Relaxed structures from a DFT study of interstitial H near the interface of HfO2 on GaN(0001)

They can include metastable forms and reference structures, such as a clean host or a free molecule. Learned potentials proposed many of the starting structures, and made any amorphous part.

A periodic cell (Ga75H5Hf36N75O73, charge +1), relaxed in r2SCAN:
264
Lattice="11.4785 0 0 -0.4415 11.47 0 0.3635 -0.1144 23.3649" pbc="T T T"
N 6.717 0.445 0.072
N 0.588 1.669 0.12
N 8.912 2.636 0.058
N 5.759 3.432 0.074
N 4.872 6.425 0.143
N 10.263 7.898 0.089
N 0.999 10.293 0.097
N 2.554 4.031 0.154
N 10.95 4.76 0.15
N 1.842 7.069 0.197
N 7.009 8.659 0.204
N 4.159 9.375 0.207
N 3.656 1.024 0.325
N 8.003 5.666 0.265
N 9.335 10.967 0.301
Ga 0.555 8.471 0.719
Ga 8.83 9.109 0.711
Ga 8.481 0.878 0.783
Ga 5.386 1.666 0.849
Ga 10.696 2.953 0.791
Ga 7.532 3.821 0.788
Ga 4.355 4.61 0.75
Ga 1.235 5.304 0.835
Ga 9.824 6.143 0.838
Ga 5.846 10.106 0.844
Ga 2.797 10.636 0.758
Ga 2.249 2.25 0.91
Ga 3.547 7.646 0.94
Ga -0.329 11.45 0.945
Ga 6.635 6.888 0.961
N 8.468 0.785 2.744
N 4.441 4.602 2.738
N 0.512 8.423 2.716
N 8.887 9.161 2.713
N 2.734 10.695 2.748
N 5.377 1.564 2.784
N 2.269 2.281 2.836
N 10.672 3.025 2.772
N 7.571 3.839 2.756
N 1.347 5.346 2.788
N 9.772 6.128 2.787
N 5.826 9.997 2.793
N -0.371 11.451 2.848
N 6.664 6.88 2.858
N 3.578 7.649 2.851
Ga 6.711 0.296 3.423
Ga 3.612 1.002 3.409
Ga 8.901 2.557 3.409
Ga 5.794 3.355 3.4
Ga 2.692 4.085 3.417
Ga 11.075 4.821 3.421
Ga 8.018 5.609 3.44
Ga 4.89 6.358 3.45
Ga 1.79 7.133 3.42
Ga 10.223 7.921 3.39
Ga 7.137 8.691 3.414
Ga 4.059 9.449 3.418
Ga 0.98 10.173 3.418
Ga 9.317 10.937 3.399
Ga 0.499 1.775 3.46
N 6.707 0.249 5.366
N 3.607 1 5.359
N 0.5 1.773 5.401
N 8.903 2.538 5.373
N 5.808 3.319 5.353
N 2.708 4.076 5.374
N 11.091 4.827 5.384
N 8.014 5.604 5.389
N 4.915 6.366 5.391
N 1.815 7.124 5.38
N 10.219 7.897 5.36
N 7.137 8.66 5.371
N 4.051 9.418 5.372
N 0.956 10.173 5.376
N 9.332 10.937 5.357
Ga 11.539 -0.022 5.998
Ga 8.469 0.746 6.009
Ga 5.378 1.52 5.972
Ga 2.279 2.277 5.986
Ga 10.662 3.051 6.038
Ga 7.578 3.813 6.001
Ga 4.479 4.581 6.001
Ga 1.377 5.341 6.019
Ga 9.782 6.116 6.02
Ga 6.683 6.883 6.019
Ga 3.585 7.639 6.011
Ga 0.495 8.394 6.024
Ga 8.896 9.161 6.025
Ga 5.815 9.931 6.006
Ga 2.725 10.685 6.001
N 5.393 1.49 7.912
N 2.287 2.264 7.934
N 4.495 4.57 7.944
N 2.724 10.67 7.949
N 11.542 -0.019 7.954
N 8.475 0.72 7.965
N 10.678 3.046 8.014
N 7.59 3.796 7.954
N 1.386 5.33 7.989
N 9.781 6.101 7.986
N 6.681 6.873 7.981
N 3.585 7.622 7.976
N 0.49 8.378 7.986
N 8.897 9.153 7.987
N 5.811 9.907 7.957
Ga 3.629 0.993 8.536
Ga 5.811 3.27 8.538
Ga 6.7 0.211 8.585
Ga 0.539 1.746 8.598
Ga 8.898 2.5 8.582
Ga 2.736 4.043 8.552
Ga 11.1 4.846 8.647
Ga 8.007 5.591 8.591
Ga 4.912 6.351 8.609
Ga 1.826 7.117 8.619
Ga 7.133 8.658 8.646
Ga 4.053 9.403 8.602
Ga 0.946 10.177 8.565
Ga 9.359 10.924 8.639
Ga 10.198 7.879 8.657
N 6.713 0.183 10.534
N 3.66 0.983 10.463
N 5.818 3.237 10.466
N 2.777 4.017 10.492
N 7.984 5.571 10.543
N 0.943 10.176 10.502
N 0.574 1.748 10.582
N 8.903 2.468 10.556
N 4.888 6.34 10.582
N 1.809 7.101 10.612
N 10.188 7.865 10.624
N 7.125 8.66 10.606
N 4.044 9.398 10.564
N 9.385 10.917 10.608
N 11.112 4.848 10.668
Ga 7.555 3.766 11.046
Ga 2.388 2.242 11.115
Ga 10.68 3.018 11.07
Ga 4.537 4.512 11.138
Ga 1.483 5.258 11.144
Ga 0.473 8.429 11.127
Ga 2.714 10.695 11.074
Ga 11.586 -0.045 11.247
Ga 8.453 0.655 11.161
Ga 5.412 1.473 11.158
Ga 6.677 6.875 11.162
Ga 3.578 7.641 11.211
Ga 9.701 6.104 11.314
Ga 5.783 9.924 11.276
Ga 8.884 9.147 11.36
O 10.603 2.788 12.928
O 7.513 3.628 12.912
H 8.855 9.247 12.913
O 2.521 10.966 12.869
O 5.416 1.221 12.966
O 2.554 2.294 13.01
O 4.837 4.197 12.967
O 2.117 5.232 12.951
O 6.424 6.852 13.014
O 0.637 8.595 13.006
O 0.352 0.032 13.123
O 8.323 0.582 13.095
O 9.211 6.209 13.089
O 3.415 7.841 13.108
O 5.68 9.895 13.15
Hf 0.717 1.892 13.928
Hf 8.827 2.438 13.895
Hf 1.541 6.997 13.883
Hf 3.948 0.771 14.131
Hf 6.492 5.054 14.103
Hf 5.157 7.979 14.216
Hf 1.243 10.144 14.334
Hf 3.393 4.322 14.369
O 11.429 5.937 14.649
Hf 6.89 11.03 14.589
O 4.739 5.999 14.653
O 8.882 4.085 15.045
Hf 9.42 6.157 15.02
O 6.837 8.963 15.019
O 1.514 3.383 15.103
O 1.846 0.784 15.196
O 3.094 10.419 15.184
O 10.469 1.813 15.337
O 4.017 2.445 15.443
O 2.419 5.884 15.416
O 5.606 0.324 15.544
O 7.765 1.688 15.544
O 1.473 8.238 15.483
O 7.422 6.274 15.643
O 5.993 4.039 15.794
O -0.146 10.119 15.786
O 8.589 10.688 15.872
O 4.315 8.323 16.181
Hf 0.693 4.859 16.271
O 9.72 7.889 16.257
Hf 10.842 0.212 16.671
Hf 6.028 2.151 16.704
Hf 7.95 8.922 16.653
O 10.008 5.191 16.818
Hf 9.347 3.086 16.889
Hf 4.22 10.351 16.86
Hf 2.552 2.127 16.954
Hf 2.952 7.063 17.017
O 2.458 4.224 17.247
Hf 0.044 8.572 17.186
O 6.278 10.118 17.171
O 4.59 5.79 17.331
Hf 6.598 5.367 17.414
O 11.388 3.449 17.456
O 0.71 6.51 17.474
O 7.516 3.427 17.617
O 3.564 0.425 17.723
O 0.922 1.154 17.656
H 5.744 7.918 17.948
O 2.053 8.856 17.884
O 9.808 1.401 18.019
O 6.624 7.518 17.987
O 4.332 2.715 18.165
O 10.64 10.203 18.156
O 6.141 0.875 18.354
O 8.386 6.037 18.593
O 8.229 9.47 18.695
Hf 3.715 4.621 18.842
Hf 10.364 5.751 18.751
O 4.481 9.741 18.847
O 2.987 6.627 19.081
O 10.646 7.728 19.109
Hf 11.513 2.337 19.194
Hf 6.432 10.533 19.183
O 5.796 4.777 19.266
O 1.922 3.17 19.451
O 10.073 3.867 19.53
Hf 4.355 1.032 19.66
Hf 2.867 8.883 19.731
Hf 7.91 7.566 19.88
Hf 9.712 10.473 19.927
O 11.469 0.577 20.276
O 8.408 0.145 20.411
O 2.48 10.722 20.383
O 6.475 8.91 20.497
O 5.541 2.432 20.741
O 5.771 -0.002 20.753
O 9.849 6.028 20.95
O 1.438 7.951 20.931
O 3.817 4.673 20.988
O 9.103 8.741 21.013
O 1.182 5.259 21.1
O 4.048 7.883 21.081
O 2.867 1.563 21.179
O 7.912 3.428 21.221
Hf 6.076 4.357 21.187
O 6.848 6.416 21.208
O 11.224 9.858 21.192
O 11.479 2.863 21.285
Hf 10.92 7.815 21.301
Hf 7.143 1.317 21.489
Hf 1.948 3.385 21.544
Hf 2.67 6.428 21.53
Hf 1.49 -0.056 21.576
Hf 9.905 4.029 21.615
Hf 5.743 8.038 22.127
H 8.231 5.798 22.645
H 3.981 1.022 22.675
H 9.776 10.865 22.652

A periodic cell (Ga75H5Hf36N75O73, charge +1), relaxed in r2SCAN:
264
Lattice="11.4785 0 0 -0.4415 11.47 0 0.3635 -0.1144 23.3649" pbc="T T T"
N 8.915 2.64 0.03
N 6.725 0.454 0.07
N 0.579 1.657 0.114
N 5.777 3.443 0.055
N 2.56 4.039 0.127
N 10.943 4.772 0.127
N 4.879 6.434 0.123
N 10.267 7.908 0.079
N 0.994 10.303 0.099
N 1.851 7.083 0.191
N 7.013 8.67 0.2
N 4.167 9.385 0.204
N 3.656 1.033 0.305
N 8.008 5.68 0.256
N 9.336 10.972 0.297
Ga 4.366 4.618 0.734
Ga 0.56 8.479 0.717
Ga 8.833 9.117 0.707
Ga 2.798 10.643 0.749
Ga 8.488 0.885 0.782
Ga 5.391 1.675 0.835
Ga 10.697 2.958 0.769
Ga 7.548 3.831 0.775
Ga 1.238 5.314 0.812
Ga 9.826 6.154 0.832
Ga 5.85 10.117 0.844
Ga 2.243 2.256 0.885
Ga 3.556 7.655 0.934
Ga 6.639 6.896 0.954
Ga -0.334 11.449 0.956
N 8.471 0.792 2.742
N 7.576 3.844 2.745
N 4.445 4.605 2.721
N 0.516 8.427 2.711
N 8.89 9.166 2.709
N 2.737 10.7 2.739
N 5.378 1.571 2.771
N 2.271 2.285 2.815
N 10.675 3.03 2.755
N 1.351 5.348 2.768
N 9.775 6.133 2.78
N 3.584 7.652 2.844
N 5.83 10.003 2.791
N 6.667 6.883 2.85
N -0.37 11.454 2.854
Ga 6.712 0.304 3.419
Ga 3.613 1.009 3.401
Ga 8.906 2.564 3.405
Ga 5.798 3.359 3.392
Ga 2.695 4.086 3.405
Ga 11.08 4.824 3.411
Ga 8.021 5.613 3.436
Ga 4.894 6.359 3.444
Ga 1.794 7.133 3.413
Ga 10.227 7.925 3.386
Ga 7.141 8.694 3.412
Ga 4.061 9.454 3.413
Ga 0.985 10.177 3.416
Ga 9.317 10.941 3.4
Ga 0.503 1.782 3.453
N 5.808 3.322 5.346
N 6.707 0.255 5.363
N 3.61 1.003 5.353
N 0.504 1.777 5.394
N 8.905 2.543 5.369
N 2.71 4.074 5.363
N 11.097 4.829 5.374
N 8.016 5.604 5.386
N 4.918 6.362 5.384
N 1.818 7.122 5.374
N 10.222 7.899 5.354
N 7.139 8.659 5.367
N 4.054 9.419 5.365
N 0.96 10.174 5.371
N 9.334 10.938 5.355
Ga 11.544 -0.021 5.993
Ga 8.472 0.749 6.005
Ga 5.378 1.526 5.975
Ga 2.283 2.279 5.989
Ga 10.666 3.055 6.034
Ga 7.575 3.814 6.003
Ga 4.478 4.58 6.002
Ga 1.383 5.338 6.019
Ga 9.787 6.117 6.013
Ga 6.683 6.881 6.019
Ga 3.59 7.637 6.006
Ga 0.499 8.395 6.02
Ga 8.9 9.162 6.022
Ga 5.817 9.933 5.998
Ga 2.728 10.687 5.997
N 11.547 -0.02 7.949
N 5.392 1.496 7.918
N 2.291 2.259 7.94
N 4.488 4.565 7.945
N 5.815 9.908 7.947
N 2.727 10.665 7.946
N 8.481 0.72 7.96
N 10.68 3.049 8.008
N 7.58 3.795 7.96
N 1.394 5.323 7.99
N 9.785 6.1 7.976
N 6.678 6.868 7.983
N 3.595 7.616 7.966
N 0.492 8.38 7.98
N 8.902 9.151 7.983
Ga 3.632 0.983 8.543
Ga 6.704 0.212 8.573
Ga 0.537 1.746 8.595
Ga 8.9 2.502 8.573
Ga 5.797 3.277 8.562
Ga 2.739 4.035 8.58
Ga 11.104 4.849 8.649
Ga 8.013 5.592 8.586
Ga 4.907 6.337 8.623
Ga 1.832 7.117 8.608
Ga 7.136 8.656 8.635
Ga 4.058 9.397 8.594
Ga 0.949 10.177 8.568
Ga 9.367 10.922 8.636
Ga 10.202 7.875 8.654
N 6.723 0.182 10.52
N 3.668 0.957 10.475
N 8.901 2.472 10.544
N 5.791 3.25 10.501
N 2.77 3.988 10.525
N 7.994 5.573 10.537
N 0.945 10.178 10.51
N 0.563 1.745 10.577
N 4.881 6.314 10.6
N 1.819 7.11 10.579
N 10.19 7.859 10.623
N 7.131 8.656 10.593
N 4.057 9.386 10.55
N 9.396 10.915 10.607
N 11.11 4.853 10.664
Ga 7.548 3.768 11.026
Ga 8.464 0.659 11.145
Ga 2.377 2.205 11.122
Ga 10.678 3.025 11.065
Ga 6.675 6.868 11.136
Ga 0.481 8.417 11.112
Ga 2.724 10.666 11.087
Ga 5.424 1.465 11.15
Ga 1.485 5.268 11.16
Ga 3.582 7.632 11.214
Ga 11.593 -0.039 11.264
Ga 4.5 4.505 11.253
Ga 9.703 6.102 11.327
Ga 5.792 9.92 11.255
Ga 8.889 9.145 11.353
O 10.587 2.806 12.927
O 7.51 3.649 12.885
O 2.142 5.326 12.901
H 8.864 9.241 12.906
O 2.601 10.814 12.911
O 5.488 1.2 12.972
O 2.533 2.013 13.009
O 6.457 6.841 12.99
O 0.641 8.563 12.995
O 0.4 0.059 13.147
O 8.349 0.594 13.069
O 4.804 4.213 13.099
O 9.217 6.194 13.122
O 3.457 7.871 13.108
O 5.714 9.903 13.129
Hf 8.799 2.441 13.893
Hf 1.611 6.977 13.858
Hf 0.697 1.991 13.957
Hf 3.963 0.777 14.054
Hf 6.585 5.092 14.09
Hf 5.213 8.029 14.201
Hf 1.171 10.108 14.301
Hf 6.907 11.062 14.568
O 11.47 5.948 14.677
O 4.867 6.116 14.731
Hf 3.672 4.376 14.784
O 1.609 3.562 14.87
O 8.794 4.11 15.043
Hf 9.479 6.114 15.044
O 6.884 8.971 15.026
O 10.349 1.888 15.33
O 2.852 10.671 15.336
O 2.489 5.985 15.436
O 5.587 0.278 15.519
O 1.373 0.957 15.54
O 7.669 1.691 15.483
O 3.93 2.3 15.54
O 1.461 8.276 15.499
O 5.746 4.047 15.739
O 7.46 6.212 15.659
O 11.239 10.085 15.735
O 8.598 10.77 15.824
O 4.261 8.454 16.105
Hf 0.792 4.837 16.242
O 9.713 7.829 16.314
Hf 8.026 9.067 16.641
Hf 11.108 0.325 16.661
Hf 5.97 2.133 16.696
O 10.161 5.025 16.829
Hf 9.372 3.059 16.883
Hf 4.186 10.412 16.861
Hf 2.939 7.187 17.026
Hf 2.457 2.119 17.124
O 2.659 4.234 17.07
Hf 0.034 8.593 17.16
O 6.281 10.127 17.177
O 0.24 3.177 17.254
O 4.608 5.905 17.336
Hf 6.598 5.42 17.395
O 7.48 3.456 17.492
O 0.723 6.503 17.474
O 3.583 0.463 17.812
H 5.789 7.976 17.945
O 2.03 8.917 17.909
O 1.043 0.948 18.037
O 9.897 1.432 18.012
O 6.652 7.542 17.986
O 10.626 10.231 18.109
O 4.357 2.744 18.221
O 6.155 0.892 18.338
O 8.41 6.057 18.544
Hf 10.376 5.831 18.719
O 8.232 9.503 18.703
Hf 3.757 4.683 18.811
O 4.479 9.768 18.84
O 2.982 6.669 19.076
O 10.666 7.79 19.105
Hf 11.542 2.327 19.211
Hf 6.434 10.555 19.176
O 1.968 3.268 19.349
O 5.815 4.811 19.252
O 10.159 3.899 19.391
Hf 4.378 1.069 19.686
Hf 7.915 7.603 19.848
Hf 2.864 8.951 19.753
Hf 9.728 10.498 19.902
O 8.413 0.17 20.39
O 11.366 0.638 20.402
O 6.484 8.929 20.488
O 2.502 10.761 20.455
O 5.587 2.463 20.75
O 5.795 0.026 20.762
O 9.892 6.037 20.9
O 1.451 7.989 20.944
O 3.834 4.711 20.966
O 9.114 8.763 21.001
O 2.846 1.619 21.133
O 1.204 5.313 21.091
O 4.063 7.931 21.07
O 7.968 3.479 21.182
Hf 6.122 4.382 21.177
O 6.877 6.442 21.19
O 11.252 9.88 21.154
O 11.545 2.941 21.251
Hf 10.935 7.849 21.294
Hf 7.178 1.334 21.493
Hf 2.025 3.463 21.488
Hf 2.691 6.481 21.52
Hf 1.465 -0.012 21.601
Hf 9.957 4.067 21.573
Hf 5.76 8.056 22.119
H 8.239 5.809 22.634
H 9.776 10.882 22.648
H 3.996 1.021 22.654

A periodic cell (Ga75H5Hf36N75O73, charge -1), relaxed in r2SCAN:
264
Lattice="11.4785 0 0 -0.4415 11.47 0 0.3635 -0.1144 23.3649" pbc="T T T"
N 6.698 0.453 0.065
N 8.922 2.64 0.069
N 5.75 3.439 0.077
N 2.536 4.054 0.095
N 10.948 4.764 0.143
N 10.239 7.899 0.089
N 0.989 10.281 0.106
N 0.575 1.697 0.176
N 4.825 6.441 0.175
N 6.967 8.7 0.18
N 7.977 5.689 0.266
N 1.804 7.041 0.281
N 4.112 9.368 0.318
N 9.322 10.977 0.298
N 3.647 1.028 0.372
Ga 4.353 4.626 0.737
Ga 0.526 8.464 0.726
Ga 8.798 9.112 0.677
Ga 8.465 0.883 0.77
Ga 5.382 1.675 0.844
Ga 10.699 2.964 0.807
Ga 7.528 3.839 0.763
Ga 9.801 6.146 0.813
Ga 2.764 10.648 0.794
Ga 2.238 2.266 0.91
Ga 1.205 5.271 0.873
Ga 6.584 6.933 0.884
Ga 5.837 10.111 0.863
Ga -0.336 11.463 0.923
Ga 3.526 7.623 0.987
N 8.45 0.794 2.741
N 7.556 3.849 2.747
N 4.421 4.606 2.74
N 0.488 8.431 2.732
N 8.864 9.171 2.704
N 0.052 -0.012 2.843
N 5.366 1.574 2.79
N 2.257 2.3 2.843
N 10.653 3.039 2.79
N 1.327 5.337 2.817
N 9.757 6.133 2.78
N 6.644 6.895 2.824
N 5.806 10.011 2.814
N 2.706 10.707 2.781
N 3.552 7.652 2.898
Ga 6.697 0.309 3.425
Ga 3.599 1.017 3.409
Ga 8.88 2.567 3.402
Ga 5.781 3.365 3.389
Ga 2.682 4.093 3.432
Ga 11.046 4.829 3.433
Ga 7.992 5.628 3.412
Ga 4.886 6.366 3.439
Ga 1.763 7.136 3.428
Ga 10.196 7.929 3.378
Ga 7.118 8.693 3.4
Ga 4.037 9.458 3.423
Ga 0.951 10.182 3.425
Ga 9.299 10.944 3.386
Ga 0.483 1.782 3.451
N 5.793 3.331 5.349
N 6.691 0.264 5.37
N 3.591 1.015 5.362
N 0.481 1.783 5.398
N 8.885 2.548 5.371
N 2.692 4.088 5.386
N 11.069 4.838 5.394
N 7.996 5.617 5.375
N 4.903 6.376 5.389
N 1.79 7.134 5.39
N 10.196 7.908 5.357
N 7.119 8.672 5.367
N 4.033 9.433 5.379
N 0.933 10.185 5.384
N 9.313 10.95 5.353
Ga 11.517 -0.01 5.999
Ga 8.451 0.758 6.01
Ga 5.362 1.534 5.972
Ga 2.26 2.288 5.984
Ga 10.642 3.06 6.038
Ga 7.564 3.828 5.992
Ga 4.467 4.593 5.995
Ga 1.356 5.351 6.023
Ga 9.759 6.129 6.016
Ga 6.67 6.895 6.012
Ga 3.567 7.65 6.001
Ga 0.471 8.406 6.024
Ga 8.877 9.176 6.021
Ga 5.799 9.944 6.002
Ga 2.705 10.698 5.998
N 5.376 1.505 7.911
N 2.265 2.278 7.927
N 7.579 3.81 7.945
N 4.481 4.583 7.936
N 2.702 10.686 7.945
N 11.52 -0.004 7.955
N 8.456 0.734 7.966
N 10.658 3.058 8.013
N 1.366 5.342 7.988
N 9.764 6.115 7.982
N 6.67 6.889 7.976
N 3.567 7.639 7.965
N 0.469 8.394 7.984
N 8.882 9.171 7.985
N 5.795 9.926 7.953
Ga 3.608 1.01 8.531
Ga 5.801 3.286 8.531
Ga 2.72 4.056 8.544
Ga 6.683 0.228 8.595
Ga 0.52 1.761 8.603
Ga 8.88 2.51 8.592
Ga 7.993 5.603 8.592
Ga 4.896 6.368 8.594
Ga 1.806 7.132 8.61
Ga 7.116 8.679 8.642
Ga 4.035 9.422 8.596
Ga 0.926 10.193 8.568
Ga 11.079 4.857 8.651
Ga 10.18 7.892 8.658
Ga 9.338 10.942 8.653
N 3.634 1.006 10.448
N 6.692 0.206 10.542
N 5.813 3.26 10.451
N 2.765 4.033 10.475
N 7.975 5.582 10.541
N 4.026 9.42 10.55
N 0.924 10.194 10.501
N 0.557 1.765 10.575
N 8.885 2.474 10.56
N 4.874 6.361 10.556
N 1.79 7.116 10.59
N 10.172 7.876 10.619
N 7.108 8.689 10.595
N 9.363 10.939 10.62
N 11.094 4.857 10.666
Ga 2.368 2.265 11.126
Ga 10.661 3.026 11.087
Ga 7.545 3.775 11.065
Ga 4.526 4.534 11.118
Ga 1.468 5.272 11.133
Ga 6.664 6.897 11.133
Ga 0.458 8.444 11.128
Ga 2.7 10.719 11.077
Ga 8.425 0.666 11.213
Ga 5.382 1.502 11.15
Ga 3.56 7.658 11.189
Ga 11.571 -0.024 11.26
Ga 9.688 6.117 11.33
Ga 5.76 9.949 11.292
Ga 8.869 9.161 11.363
O 5.334 1.311 12.943
O 10.586 2.779 12.932
O 7.534 3.642 12.927
O 4.853 4.229 12.928
O 2.109 5.246 12.919
H 8.863 9.234 12.91
O 2.51 11.011 12.858
O 2.518 2.365 13.006
O 6.442 6.895 12.968
O 0.625 8.598 12.996
O 0.337 0.055 13.123
O 8.28 0.587 13.141
O 9.225 6.207 13.107
O 3.399 7.854 13.065
O 5.625 9.923 13.152
Hf 8.823 2.431 13.942
Hf 1.552 7.006 13.871
Hf 0.699 1.91 13.979
Hf 6.505 5.111 14.068
Hf 3.922 0.821 14.163
Hf 5.165 8.037 14.161
Hf 3.399 4.322 14.331
Hf 1.246 10.166 14.327
O 11.463 5.937 14.646
O 4.754 6.029 14.596
Hf 6.896 11.022 14.735
O 6.888 8.94 14.94
Hf 9.479 6.156 15.049
O 1.523 3.396 15.138
O 8.957 4.084 15.079
O 1.888 0.799 15.153
O 3.084 10.434 15.156
O 10.475 1.783 15.344
O 2.449 5.863 15.387
O 5.557 0.408 15.526
O 3.988 2.53 15.462
O 1.527 8.248 15.45
O 7.791 1.688 15.594
O 7.477 6.336 15.609
O 6.066 4.081 15.729
O -0.098 10.121 15.808
O 8.593 10.648 15.869
O 4.36 8.376 16.061
Hf 0.728 4.882 16.307
O 9.742 7.883 16.291
Hf 10.726 0.117 16.661
Hf 5.997 2.23 16.672
Hf 7.857 8.731 16.659
Hf 4.178 10.357 16.848
Hf 9.365 3.103 16.939
O 10.065 5.192 16.869
Hf 3.01 7.135 16.922
Hf 2.487 2.173 17.044
O 6.271 10.209 17.003
O 4.657 5.795 17.243
Hf 0.136 8.584 17.238
O 2.433 4.286 17.365
Hf 6.655 5.461 17.4
O 0.78 6.564 17.408
O 11.466 3.414 17.465
O 0.872 1.067 17.567
O 7.534 3.491 17.605
O 3.599 0.526 17.694
O 2.182 8.904 17.838
O 6.786 7.509 17.923
O 9.792 1.379 18.03
O 4.451 2.842 18.114
O 10.633 10.16 18.185
O 6.178 0.939 18.307
O 8.19 9.545 18.622
Hf 3.808 4.759 18.798
Hf 10.43 5.712 18.832
O 8.492 5.952 18.756
O 4.517 9.763 18.784
O 3.032 6.691 18.919
Hf 11.507 2.193 19.149
O 10.856 7.679 19.141
Hf 6.413 10.582 19.076
O 2.09 2.657 19.32
O 5.868 4.924 19.259
O 10.095 3.756 19.501
Hf 4.4 1.212 19.573
Hf 7.732 7.558 19.806
Hf 3.071 8.724 19.808
Hf 9.652 10.405 19.926
O 2.22 10.498 20.204
O 11.428 0.492 20.282
O 8.409 0.145 20.411
O 6.441 9.004 20.459
O 5.767 0.086 20.665
O 5.616 2.51 20.661
O 1.4 5.035 20.791
O 3.901 4.518 20.94
O 9.09 8.6 20.872
O 10.112 5.888 21.019
O 4.17 7.276 20.968
O 1.534 7.811 21.034
O 11.594 2.811 21.231
O 7.942 3.447 21.236
Hf 6.113 4.448 21.17
O 6.852 6.46 21.247
O 2.998 1.368 21.26
Hf 10.959 7.787 21.271
H 4.203 9.468 21.261
O 11.13 9.799 21.275
Hf 7.136 1.332 21.449
Hf 2.085 3.213 21.426
Hf 1.064 11.263 21.491
Hf 9.965 3.933 21.586
Hf 2.659 6.244 21.672
Hf 5.527 8.241 22.03
H 8.237 5.796 22.635
H 3.945 0.987 22.715
H 9.777 10.89 22.65
